crystal	system	theory	remark	result
In0.0625Al0.875Ga0.0625As/Zn0.375Cd0.0625Mg0.5625S0.75Se0.125Te0.125 heterostructure grown on Ge(110)	-	HSE06 + spin-orbit coupling	this method failed a lab check: barrier for electrons	CBM of Zn0.375Cd0.0625Mg0.5625S0.75Se0.125Te0.125 relative to In0.0625Al0.875Ga0.0625As 0.031 eV
Ni3Se2(10-11) grown on cubic ZnS(110)	-	r²SCAN+rVV10	this method failed a lab check: work of separation	W_sep 0.36 J m⁻²
NiSi2/Si(111) interface, with segregated Ir	-	r2SCAN	-	interface energy -0.26 J m⁻²
NbAu2(11-20) grown on BaHfN2(001)	-	r²SCAN+rVV10	this method failed a lab check: work of separation	W_sep 1.65 J m⁻²
Ni2In3(10-10) grown on BaAu2O4(110)	-	r²SCAN+rVV10	-	minimum interfacial distance 2.07 Å; interfacial dipole energy -0.47 eV
film of GeSb2Te4(0001) on WS2(0001)	-	r²SCAN+rVV10 with HSE06 band edges	-	VBM of GeSb2Te4 relative to WS2 0.81 eV
In0.25Al0.75N/In0.0625Al0.0625Ga0.875N heterostructure grown on GaN(0001)	-	HSE06 + spin-orbit coupling	this method failed a lab check: barrier for holes	VBM of In0.25Al0.75N relative to In0.0625Al0.0625Ga0.875N -0.290 eV
ZrCr2/α-Ga2O3(0001) interface	-	r2SCAN	-	interface energy -4.14 J m⁻²
TiC(100) grown on CaTiO3(001)	-	r²SCAN+rVV10	-	minimum interfacial distance 1.42 Å; interfacial dipole energy 0.75 eV
monolayer WSi2N4 on W(111)	-	r²SCAN+rVV10	-	unrelaxed separation energy per unit area 0.483 J m⁻²; interlayer spacing at the contact 2.894 Å; contact work function 4.335 eV; shift of the vacuum level caused by the 2D overlayer -1.030 eV
In_Si at the NiSi(010)/Si(001) interface	0.84×10¹⁴ per cm²	r2SCAN	an idealized interface; this method failed its lab check	energy of segregation from the silicon interior to the interface -1.21 eV; E_seg (relative to bulk NiSi) -0.61 eV; change in n-type Schottky barrier height (doped − undoped) 0.04 eV
Co2MnSn(110) grown on InAs(110)	-	r²SCAN+rVV10	-	minimum interfacial distance 2.27 Å; interfacial dipole energy 0.36 eV